Calculated properties

Task: estimate the RPBE on rescaled r2SCAN geometries result for an extra H atom in amorphous TaC (in one cell, at the most stable site, with nearby atoms Ta 2.04, Ta 2.08, Ta 2.22, Ta 2.48 Å away, without zero-point energy) (remark: not checked against measurements; the glass itself settled at a site, which makes this unsure; a learned potential made the glass).
Answer: E_sol (most stable site, per atom, vs. H2 gas) -0.32 eV

Task: estimate the rev-vdW-DF2 result for an ordered monolayer of the carboxylic acid C9H18O2 (R-COOH → RCOO* + ½ H2, R = octyl) on bare WC(0001), ending in W (5.47 molecules/nm², 2 per cell) (remark: this kind of calculation missed its lab check; such tilts were far too large).
Answer: average chain tilt angle with respect to the surface normal 31.5 degrees

Task: estimate the r2SCAN on HSE06 geometries result for the complex formed by N at a substitutional site and Al at a substitutional site in Ge (germanium) (at the measured lattice, charge -1, spin 1/2, about Cs symmetry, nucleus: Ge with 4 Ge at 2.45 Å, 6.22 Å from the atom with the most spin) (remark: this charge is never the stable one).
Answer: atomic spin population (Voronoi partitioning) 0.019 electrons

Task: estimate the HSE06 result for the complex formed by a Cl-for-O substitution and a Ca-for-Al substitution in alpha-aluminum(III) oxide (R-3c, No. 167) (charge +1, spin 1/2, about C1 symmetry, nucleus: Al with 6 O at 1.80 to 2.04 Å, 2.01 Å from the atom with the most spin) (remark: the isotropic part lacks core polarization).
Answer: ²⁷Al isotropic hyperfine coupling constant -13.6 MHz and b(²⁷Al) = (A_∥ − A_iso)/2 0.62 MHz

Task: estimate the TASK on r2SCAN+rVV10 geometries result for Br-substituted 2H-MoSe2 (P63/mmc, 2.08% of Se replaced, N_Br = 6.7×10²⁰ cm⁻³) (bulk layered material, ordered neutral dopants, lattice constants fixed at pristine r2SCAN+rVV10 values, SOC neglected) (remark: not checked against measurements; its carriers are neither clearly free nor bound).
Answer: ΔE_VBM (doped minus undoped, host cores aligned) -0.020 eV, unfolded weight at the valence band edge E_v 99 %, Br character at the top of the valence band 0.2 % and E_v(minority spin) − E_v(majority spin) 0.036 eV

Task: estimate the r2SCAN+rVV10//rev-vdW-DF2 result for the surface reaction Si3H8(ad) → SiH3SiHSiH3(ad) + H(ad) on the Si termination of tetragonal WSi2(112) in the presence of preadsorbed Si (9.6 atoms per nm²) (A = 1.24 nm²) (remark: the same calculation in rev-vdW-DF2 missed its lab check on clean surfaces' barriers; the surface itself rearranges).
Answer: reverse reaction barrier with respect to separately adsorbed products 1.62 eV

Task: estimate the RPBE//rev-vdW-DF2 result for SiCl4* → SiCl3* + Cl* on Ni/Si-terminated NiSi(111) with 1.3 iPr-amd per nm² (1.54 nm² cell, iPr-amd: N,N'-diisopropylacetamidinate) (remark: DFT didn't follow the whole path; the clean surface's cell may differ in width).
Answer: TS energy shift, covered minus clean surface, gas-referenced 0.66 eV

Q: What does TASK give for the O interstitial near the SiO2/4H-SiC(1-100) interface (on the amorphous SiO2 side of interface 2 at 0.1 Å, 1 C + 2 Si neighbours in the +2 state and 2 Si in the -2 state) (remark: one site in one model; its rebonding leaves an atom further out short of a bond; its depth differs with its charge; the same calculation in HSE06 missed its lab check)?
A: The 0/-2 CTL referenced to the 4H-SiC VBM is 1.89 eV.

Task: estimate the DD-r2SCAN result for the complex formed by a P-for-Si substitution and a C-for-O substitution in alpha-quartz silicon(IV) oxide (total magnetization (μB): 2 for q = +1, 1 for q = 0).
Answer: donor level (+1/0) above E_v 5.08 eV and donor level (+1/0) below E_c 5.50 eV

Task: estimate the r2SCAN+rVV10 result for an N atom (bonded to 2 C and W) of intact adsorbed W(NtBu)2(NMe2)2 on clean Ru(0001) (surface concentration Γ = 0.63 nm⁻²) (remark: partly dissociated, with a bond stretched by over 18%; at best metastable, as a reacted form is lower).
Answer: N–C bond length 1.45 Å, N–W bond length 1.98 Å and vertical offset Δz from the highest non-H atom of the pre-adsorption surface 3.5 Å

Q: What does HSE06 give for the complex formed by a Si-on-C antisite defect and a Mg-for-Si substitution in 4H-carborundum (quasi-cubic (k) C and Si sites, total magnetic moment 2 μ_B for q = +2 and 1 μ_B for q = +1, metastable configuration for q = +1) (remark: one charge is never the lowest (negative U); it has rearranged away from the named sites; such barriers missed their lab check, and real ones can be far lower)?
A: The nonradiative electron capture barrier in the Marcus approximation, charge state +2 before capture is 0.43 eV, the classical h⁺ capture barrier (CCD curve crossing, q_initial = +1) is 1.81 eV and the Marcus barrier for hole capture in charge state +1 is 1.89 eV.

Task: estimate the PW6B95-D3(BJ)//ωB97X-D3(BJ) (ωB97X-V for some structures) result for gas-phase ligand exchange between MoO(CH3)2Cl2 and Al(CH3)3 to form MoO(CH3)3Cl and Al(CH3)2Cl (remark: not checked against measurements).
Answer: activation enthalpy ΔH‡ at 298 K for the singlet pathway from isolated reactants -34.5 kJ mol⁻¹

Q: What does ωB97M-V//r2SCAN+rVV10 give for the reaction O-GaCl2* + H2O → O-GaCl(OH)* + HCl (co-reactant's ligand exchange; following O-H* + GaCl3 → O-GaCl2* + HCl; the grafted Ga is bonded to one O and two OH of the surface) on hydroxylated β-Ga2O3(010), with 5.8 terminal OH and 5.8 bridging OH per nm² (1.37 nm² cell) (remark: r2SCAN+rVV10 missed its lab check on barriers; the barrier may be largely the molecule's release from another site; the saddle may be that of another motion)?
A: The activation barrier from the adsorbed state is 1.41 eV, the TS energy vs. separated reactants is 0.48 eV and the energy barrier of the reverse surface reaction, from adsorbed products is 0.63 eV.

Task: estimate the r2SCAN+rVV10//rev-vdW-DF2 result for NHN* → NH* + N* on Rh(100) (remark: the same calculation in rev-vdW-DF2 missed its lab check).
Answer: activation energy from the adsorbed reactant 0.88 eV

Q: What does optB88-vdW//rev-vdW-DF2 give for the reaction SiH2Cl2* → SiHCl2* + H* on Ni-terminated δ-Ni2Si(100) (axes b < a < c) precovered with 2.9 CH2CHCH2 per nm² (1.05 nm² cell) (remark: the same calculation in rev-vdW-DF2 missed its lab check on clean surfaces' barriers; the layer rearranges into a higher form than its reference, and a lower one may exist; the top lies below the separated reactants or products)?
A: The activation energy from the adsorbed reactant is -0.03 eV, the reverse reaction barrier with respect to separately adsorbed products is 0.12 eV, the E_a,app (from the gas-phase reactant) is -1.23 eV and the TS energy shift, covered minus clean surface, gas-referenced is 0.41 eV.

Q: What does r2SCAN on HSE06 geometries give for the complex formed by an Y-for-Zr substitution and a Mg-for-Zr substitution in monoclinic zirconium(IV) oxide (P21/c, No. 14) (charge 0, spin 1/2, about C1 symmetry, nucleus: Zr with 7 O at 2.06 to 2.32 Å, 2.32 Å from the atom with the most spin) (remark: the isotropic part lacks core polarization; in a test radical the isotropic part was over 25% off the all-electron value)?
A: The b(⁹¹Zr) (axial hf coupling, A∥ = a + 2b) is -0.48 MHz.

Q: What does RPBE//rev-vdW-DF2 give for the decomposition of surface-bound HCHO to surface-bound HCO and H on Ir(111) with 2.9 coadsorbed PF3 per nm² (A = 1.03 nm²) (remark: the saddle is mainly another motion than the bond's breaking; the clean surface's value is doubtful)?
A: The TS energy shift, covered minus clean surface, gas-referenced is 0.01 eV.

Task: estimate the r2SCAN on r2SCAN+rVV10 geometries result for a C atom (bonded to 2 H, O and C) of intact adsorbed EtOH on clean Pt(111) (surface concentration Γ = 0.94 nm⁻²).
Answer: Bader charge on C in the ground state 0.37 e, atoms-in-molecules (AIM) charge on C with the core vacancy present and its charge counted -0.61 e and change in adsorbate Bader electron population from the ground state to the core-hole state (overestimates electron transfer) 0.35

Task: estimate the HSE06 on r2SCAN geometries result for an O atom (bonded to 3 In and 1 Ga; 3.31 Å from the defect) at an O vacancy holding two H (charge 0; as two H on metals; the missing O was bonded to 1 In and 2 Zn; nearest metals Zn at 2.0 Å, In at 2.0 Å, Zn at 2.3 Å, In at 3.2 Å and Ga at 3.5 Å) in amorphous In-Ga-Zn-O (In:Ga:Zn = 3:1:2) (remark: such values missed their lab check; a learned potential made the glass).
Answer: C_Q(¹⁷O) -1.31 MHz

Task: estimate the rev-vdW-DF2//r2SCAN+rVV10 result for the reaction Si(SiH3)4(g) + H* → Si(SiH3)3* + SiH4(g) (exchange with a surface group; the two bonds swap partners) at a surface Si atom on hydrogen-terminated Si(110) surface (simulation cell of area 1.25 nm²) (remark: not checked against measurements).
Answer: pre-reaction adsorption energy (negative = energetically favorable) -0.41 eV and ΔE from infinitely separated reactants to infinitely separated products -0.38 eV

Q: What does ωB97M-V/C-PCM//B3LYP-D4 give for Si-H oxidation in SiH(GeH3)(OH)-H (SiGe model cluster) by CH3COOOH(aq) (microsolvated by 3 additional H2O, c(etchant) = 1 mol/L, oxidation in multiple steps) (remark: this method missed its lab check)?
A: The ΔG‡ at 25 °C (maximum rise in G from the reactants or any prior minimum) is 108.9 kJ mol⁻¹ and the log10(k_Eyring/s⁻¹) per bond at 25 °C with 1 mol/L etchant is -6.3.

Q: What does r²SCAN give for the complex formed by a H interstitial and Si at a substitutional site in diamond (carbon) (spin state with total moment 1 μB for defect charge 0 and 0 μB for defect charge -1, metastable form of the defect at charge 0) (remark: the pair isn't bound at some charges; such values missed their lab check)?
A: The ΔE_rel at q = 0, initial geometry q = -1 is 0.36 eV, the Huang-Rhys parameter for charge state 0, from the relaxed geometry of charge state -1 is 4.5, the effective vibrational energy ħΩ of the charge 0 state along the 0/-1 configuration coordinate is 79 meV, the ΔE_rel at q = -1, initial geometry q = 0 is 0.34 eV, the Huang-Rhys parameter for charge state -1, from the relaxed geometry of charge state 0 is 4.1 and the effective vibrational energy ħΩ of the charge -1 state along the 0/-1 configuration coordinate is 85 meV.

Task: estimate the rev-vdW-DF2//r2SCAN+rVV10 result for the removal of one surface atom as CuCl(g) on initially bare Cu2O(111), after replacing 4.8 O per nm² by 2 Cl each (cell area 1.24 nm²) (remark: not checked against measurements; a rebuilt layer, which a real surface needn't reach; an upper bound).
Answer: removal energy at the easiest site found, with any ligands taken from the surface 2.79 eV

Task: estimate the ωB97M-V//ωB97X-D3(BJ) result for the gas-phase dissociative ionization e⁻ + WCl5(NHtBu) → WCl4(NHtBu)⁺ + Cl + 2 e⁻ (remark: not checked against measurements).
Answer: thermodynamic energy threshold E_thr at 0 K 9.84 eV

Q: What does HSE06 give for Si replacing Ga near the interface of Si3N4 on the polar Al0.25Ga0.75N surfaces (d = 1.5 Å from interface 2 into Al0.25Ga0.75N, (000-1) N-face of Al0.25Ga0.75N abutting Si3N4, NN: 4 N) (remark: one site in one model)?
A: The total spin magnetic moment (q = -1) is 0.00 μ_B, the shortest interatomic distance from the Si atom to a bonded neighbour, N, charge state -1 is 1.696 Å and the IAO charge of the Si atom, charge state -1 is 1.43 e.

Q: What does HSE06 give for an O vacancy with 2 N in place of 2 O beside it near the interface of monoclinic HfO2(001) on amorphous SiO2 (0.2 Å from interface 1, on the monoclinic HfO2 side) (remark: one site in one model; involves a charge at which two N have bonded as N2 or its anion; the defect moves or rebonds away from this site; this method missed its lab check)?
A: The Fermi contact coupling of 14N at the atom carrying the most spin, charge state +5 is 22.3 MHz.

Q: What does r²SCAN give for an extra Ni atom in amorphous As2Se3 (mean over cells' lowest sites) (remark: not checked against measurements; a learned potential made the glass; the guest binds to a flaw of the glass in some cells)?
A: The double donor level (+2/+1) above E_v is 0.11 eV, the donor level (+1/0) above E_v is 0.25 eV and the acceptor level (0/-1) above E_v is 1.05 eV.

Task: estimate the HSE06 on r2SCAN geometries result for an O atom (bonded to 3 Ga; 2.97 Å from the defect) at an O vacancy holding one H (charge +1; as H on metal; the missing O was bonded to 3 Ga; nearest metals Ga at 1.9 Å, Ga at 2.0 Å, Ga at 2.3 Å, Ga at 3.4 Å and Ga at 3.4 Å) in amorphous oxide of Ga and Zn in the atomic ratio 5:1 (remark: such values missed their lab check; a learned potential made the glass).
Answer: C_Q(¹⁷O) 3.88 MHz

Task: estimate the rev-vdW-DF2 result for the band of the scissor of NH2 bonded to Hf and Si (mixed with the scissor of NH2 bonded to Si; one mode per cell) at the reacting site after the step N-H* + HfCl4 → N-HfCl3* + HCl on β-Si3N4(10-10) with 4.5 NH2 and 4.5 NH per nm² (1.3 nm² cell) (remark: such values missed their lab check in r2SCAN+rVV10; the product may have lower forms).
Answer: harmonic vibrational wavenumber ν̃ 1557 cm^-1

Q: What does LAK on r2SCAN geometries give for a Zn atom (neighbours O at 1.96, 1.97, 1.97 and 1.98 Å; nearest metal Ga at 3.04 Å; 4.7 Å from the defect) at an O vacancy holding one H (charge 0; as H on metal; the missing O was bonded to 2 In and 2 Zn; nearest metals In at 1.9 Å, Zn at 2.2 Å, In at 2.3 Å, Zn at 2.3 Å and In at 3.3 Å) in amorphous In-Ga-Zn-O (In:Ga:Zn = 4:2:3) (remark: a learned potential made the glass; this form is never the stable one in HSE06)?
A: The local s spin magnetization inside the PAW sphere is 0.002 electrons, the p-projected spin density integrated over the atomic PAW sphere is 0.002 electrons and the d contribution to the atomic spin moment inside the PAW sphere is 0.002 electrons.

Task: estimate the DD-PBE0 + transition-state theory with r2SCAN prefactors result for interstitial H in amorphous In-W oxide (In:W = 5:1) (165-atom sample no. 5) (remark: a learned potential made the glass; the activation energy is too high, to judge by measurements on In-Ga-Zn oxides).
Answer: activation energy of the defect's diffusivity at charge +1, 100 to 400 °C 1.02 eV and log10 D_0 (cm²/s), q = +1, 100–400 °C -1.7

Q: What does TASK give for an O vacancy decorated with NH near the interface of amorphous HfO2 on amorphous In2O3 (depth in a-In2O3 = 0.6 Å, relative to interface 1) (remark: one site in one model; the glass itself may hold the carrier; the passivant doesn't stay bonded at the defect; the defect moves or rebonds away from this site; includes a wider rearrangement of the stack; the same calculation in HSE06 missed its lab check)?
A: The (+6/+5) charge transition level above the VBM of amorphous In2O3 is 0.64 eV and the (+5/+2) charge transition level above the VBM of amorphous In2O3 is 0.63 eV.